DFT results

1. 4H-SiC, F interstitial defect next to substitutional B on the Si site (Fᵢ–B_Si), 4H polytype, charge -1, spin 1/2, on the quasi-cubic site of Si, about C1 symmetry, nucleus: Si with 4 C at 1.83 to 1.89 Å, 4.29 Å from the atom with the most spin: PBEsol on HSE06 geometries (remark: this charge is never the stable one; the isotropic part lacks core polarization) ²⁹Si isotropic hyperfine coupling constant -30.5 MHz, silicon-29 dipolar hyperfine coupling constant (A∥ − A_iso)/2 -3.31 MHz
2. CH₃CH(CH₃)OH(ads) → CH₃CH(CH₂)OH(ads) + H(ads) on Me-amd-precovered (2.5 nm⁻²) Rh(111), 1.57 nm² cell, Me-amd: N,N'-dimethylacetamidinate: optB88-vdW//rev-vdW-DF2 (remark: the same calculation in rev-vdW-DF2 missed its lab check on clean surfaces' barriers) activation energy (Ea) relative to the adsorbed reactant state 0.91 eV
3. bare Ge(100), with buckled dimers (p(2×2)), band of the Mo-O stretch of O bonded to Ge and Mo (one mode per cell) at the reacting site after the step MoO2Cl* → MoO2* + Cl* (earlier: MoO2Cl2 dissociates at its bond to Cl), 1.3 nm² cell: DFT-PBEsol (remark: not checked against measurements; the product may have lower forms; rough, from few k-points) IR intensity per cell summed over both in-plane directions 460 km/mol
4. Zr₃Al (No. 221), anti-site disordering, long-range order parameter 0.74, where 1 is ordered and 0 random: DFT-PBEsol shortest Al–Al distance 2.90 Å, minimum interatomic distance r_min for Al-Zr pairs 2.89 Å, shortest Zr–Zr distance 2.92 Å
5. H₃PO₄-mediated Si–N bond breaking with H₃O⁺ participation in the Si(NH₂)₃-NH₂ cluster model of SiN_x in aqueous media, 3 further explicit waters, etchant at 1 mol/L, its parts already together, associative path: ωB97M-V/SMD//B3LYP-D4 (remark: this method missed its lab check; the change with temperature is unreliable; ωB97M-V's Si-N barriers are far below those from measured etch rates) Δ‡G at 80 °C (greatest increase from the reactants or any preceding local minimum) 58.1 kJ mol⁻¹, log10(k_Eyring/s⁻¹) per bond at 80 °C with 1 mol/L pre-associated etchant 4.3, Δ‡G at 160 °C (greatest increase from the reactants or any preceding local minimum) 57.3 kJ mol⁻¹, log10(k_Eyring/s⁻¹) per bond at 160 °C with 1 mol/L pre-associated etchant 6.0
6. hydroxylated bixbyite In₂O₃(111) with 3.4 bridging OH/nm², reaction O-SnMe3* + H2O → O-SnMe2(OH)* + CH4 (co-reactant's ligand exchange; following O-H* + SnMe4 → O-SnMe3* + CH4; the grafted Sn is bonded to one O of the surface), 1.78 nm² cell: r²SCAN+rVV10 (remark: this method missed its lab check on barriers; a higher saddle may lie on the way; the barrier may be largely the molecule's release from another site) energy barrier measured from the adsorbed state 1.49 eV, relative energy of the transition state (zero = separated reactants) 0.40 eV, reverse barrier from the adsorbed products 1.48 eV
7. Zr substituting for one Si atom at a depth of 1.5 Å in Si-terminated IrSi(011), axes b < a < c: r²SCAN+rVV10 on rescaled rev-vdW-DF2 geometries (remark: the same calculation in rev-vdW-DF2 missed its lab check on pure metals; a whole plane shifted sideways, so it may depend on the slab's size) ΔE_sub (Zr from Zr(s), Si to Si(s)) 0.74 eV
8. monoclinic HfO2 (P21/c), Si on Hf's site next to Ti on Hf's site, charge -1, spin 1/2, about C1 symmetry, nucleus: Si with 4 O at 1.65 to 1.73 Å and 1 Ti at 2.83 Å, part of the defect, 2.83 Å from the atom with the most spin: DD-PBE0 on HSE06 geometries (remark: the isotropic part lacks core polarization) ²⁹Si isotropic hyperfine coupling constant -7.05 MHz, silicon-29 dipolar hyperfine coupling constant (A∥ − A_iso)/2 -0.61 MHz